Computed values

Formula  Case  Theory  Remark  net growth per cycle (GPC) of Ru at 400 °C [atoms/nm²]
ruthenium thermal ALD on the Ru(10-11) surface by alternating Ru(TMM)(CO)3 and NH3 pulses  doses: 10 Pa for 2 s then 100 Pa for 10 s, with 5 s purges, tmm: trimethylenemethane  a mean-field microkinetic model on RPBE//rev-vdW-DF2 (worse than guessing on published processes)  this model missed its lab check; the model has no sink for the precursor's carbon, so any that stays limits growth; no growth of Ru; that may be false, as this functional puts deposition too far uphill  0.14